First-principles data

Al5Co2NiRu2, (11-20) surface slab, roughly 8 angstroms thick, using the ordered phase's crystallographic axes, outermost aluminum atoms replaced by silicon / PBEsol / ⟨d_NN⟩ 2.432 Å / z_max − z_min of the atomic positions 6.122 Å / shortest interatomic distance between a substituted site and the remainder of the film 2.401 Å
CF2Ho2, (11-20) surface slab, thickness ≈ 7 Å, Er substituted for the outermost Ho / PBEsol / ⟨d_NN⟩ 2.246 Å / z_max − z_min of the atomic positions 5.528 Å / shortest interatomic distance between a substituted site and the remainder of the film 2.178 Å
Mg3Pr (Fm-3m), (110) surface, t_film = 5.2 Å / PBEsol / ⟨d_NN⟩ 3.181 Å / vertical distance between the film's topmost and bottommost nuclei 3.522 Å / minimum distance between any two atoms 3.160 Å
TaCo (Cmcm), (010) surface, 12.4 Å film / r²SCAN / ⟨d_NN⟩ 2.491 Å / vertical distance between the film's topmost and bottommost nuclei 11.32 Å / minimum distance between any two atoms 2.333 Å
Fe2MgSc3 (P4/mmm), (101) surface, t_film = 11.9 Å / r²SCAN / ⟨d_NN⟩ 2.709 Å / vertical distance between the film's topmost and bottommost nuclei 11.13 Å / minimum distance between any two atoms 2.536 Å
O5Ti4 (I4/m), (001) surface, t_film = 4.1 Å / r²SCAN / ⟨d_NN⟩ 2.040 Å / vertical distance between the film's topmost and bottommost nuclei 2.483 Å / minimum distance between any two atoms 2.029 Å
HfFeGe (I4/mmm), (001) surface, 6.6 Å film / r²SCAN / ⟨d_NN⟩ 2.643 Å / vertical distance between the film's topmost and bottommost nuclei 4.159 Å / minimum distance between any two atoms 2.638 Å
Fe2Ge (P-62m), (10-10) surface, t_film = 5.7 Å / r²SCAN / ⟨d_NN⟩ 2.474 Å / vertical distance between the film's topmost and bottommost nuclei 4.199 Å / minimum distance between any two atoms 2.403 Å
CuGe2PdSr (I-4m2), (100) surface, t_film = 6.5 Å / r²SCAN / ⟨d_NN⟩ 2.588 Å / vertical distance between the film's topmost and bottommost nuclei 4.676 Å / minimum distance between any two atoms 2.392 Å
C5Ta3W2 (Immm), (010) surface, t_film = 8.8 Å / r²SCAN / ⟨d_NN⟩ 2.142 Å / vertical distance between the film's topmost and bottommost nuclei 7.186 Å / minimum distance between any two atoms 2.064 Å
Ga3Rh2RuSc3 (P-62m), (10-10) surface, t_film = 18.9 Å / r²SCAN / ⟨d_NN⟩ 2.637 Å / vertical distance between the film's topmost and bottommost nuclei 17.09 Å / minimum distance between any two atoms 2.579 Å
ScCo2 (P63/mmc), (10-10) surface, 8.2 Å film / r²SCAN / ⟨d_NN⟩ 2.504 Å / vertical distance between the film's topmost and bottommost nuclei 7.171 Å / minimum distance between any two atoms 2.303 Å
Al6CoRh2Ru3 (Immm), (001) surface, t_film = 18.8 Å / r²SCAN / ⟨d_NN⟩ 2.526 Å / vertical distance between the film's topmost and bottommost nuclei 16.64 Å / minimum distance between any two atoms 2.493 Å
Nb3Te8W, two-dimensional crystal / r²SCAN / ⟨d_NN⟩ 2.762 Å / z_max − z_min of the atomic positions 3.899 Å / unit-cell edge length a 7.347 Å / mean separation ⟨d⟩ between tungsten and its 6 closest neighbors 2.744 Å / mean separation ⟨d⟩ between niobium and its 6 closest neighbors 2.808 Å
Ga6Se5S (Cm), sheet, 1 layer / r2SCAN+D3(BJ) / ⟨d_NN⟩ 2.419 Å / z_max − z_min of the atomic positions 4.795 Å / unit-cell edge length a 3.730 Å / length of lattice vector b 19.33 Å
Ti2NbRu3, (110) film, about 9 Å thick ({110} on the underlying cubic axes), with Al for the outermost Ru / PBEsol / ⟨d_NN⟩ 2.610 Å / z_max − z_min of the atomic positions 7.265 Å / shortest interatomic distance between a substituted site and the remainder of the film 2.676 Å
AgCl7Rb2 (C2/m), (010) surface, t_film = 6.9 Å / HSE06 / ⟨d_NN⟩ 2.493 Å / vertical distance between the film's topmost and bottommost nuclei 6.533 Å / minimum distance between any two atoms 2.280 Å
Cu2Pt3 (P4/m), (110) surface, t_film = 17.2 Å / r²SCAN / ⟨d_NN⟩ 2.620 Å / vertical distance between the film's topmost and bottommost nuclei 16.20 Å / minimum distance between any two atoms 2.508 Å
BiKO2 (C2/c), (100) surface, t_film = 15.9 Å / HSE06 / ⟨d_NN⟩ 2.214 Å / vertical distance between the film's topmost and bottommost nuclei 14.97 Å / minimum distance between any two atoms 2.050 Å
CoCrP2 (P2_1/m), (010) surface, t_film = 9.2 Å / PBEsol / ⟨d_NN⟩ 2.203 Å / vertical distance between the film's topmost and bottommost nuclei 7.796 Å / minimum distance between any two atoms 2.086 Å
Bi2InSbTe6 (Imm2), (010) surface, t_film = 6.3 Å / PBEsol / ⟨d_NN⟩ 2.928 Å / vertical distance between the film's topmost and bottommost nuclei 3.702 Å / minimum distance between any two atoms 2.834 Å
LaPt (Cmcm), (100) surface, t_film = 5.9 Å / r²SCAN / ⟨d_NN⟩ 2.880 Å / vertical distance between the film's topmost and bottommost nuclei 3.789 Å / minimum distance between any two atoms 2.826 Å
TiPtAu (I4mm), (110) surface, 4.7 Å film / r²SCAN / ⟨d_NN⟩ 2.552 Å / vertical distance between the film's topmost and bottommost nuclei 2.643 Å / minimum distance between any two atoms 2.464 Å
O6SrV2 (C2/m), (110) surface, t_film = 6.7 Å / r²SCAN / ⟨d_NN⟩ 1.768 Å / vertical distance between the film's topmost and bottommost nuclei 5.191 Å / minimum distance between any two atoms 1.618 Å